DFT results

gaseous Sn(Me-amd)2⁻, doublet, rearranged, anion of: bis(N,N'-dimethylacetamidinato)tin / ωB97X-D3(BJ) (remark: the ion is at best metastable) / minimum Sn-N distance 2.185 Å